r2SCAN on HSE06 geometries predicts that Ti on Hf's site in HfO2 (Pca21) (charge -2, spin 1, about C1 symmetry, nucleus: O with 3 Hf at 2.11 to 2.17 Å and 1 Ti at 2.19 Å, 2.19 Å from the atom with the most spin) (remark: the electron may be partly the host's own; in a test radical the isotropic part was over 25% off the all-electron value) has an isotropic ¹⁷O hyperfine constant A_iso of 0.41 MHz and a ¹⁷O anisotropic hfi parameter (A∥ − a)/2 of 0.51 MHz.
DD-PBE0 on HSE06 geometries predicts that iridium substituting for aluminum in α-Al2O3 (R-3c) (charge -2, spin 1, about C3 symmetry, nucleus: O with 3 Al at 1.78 to 1.91 Å and 1 Ir at 2.32 Å, 2.32 Å from the atom with the most spin, mean of 3 alike) (remark: this charge is never the stable one) has an isotropic ¹⁷O hyperfine constant A_iso of -39.7 MHz, a ¹⁷O anisotropic hfi parameter (A∥ − a)/2 of -6.07 MHz, a ¹⁷O C_Q of 2.30 MHz and a spin density integrated over the atom's Voronoi cell of 0.077 electrons.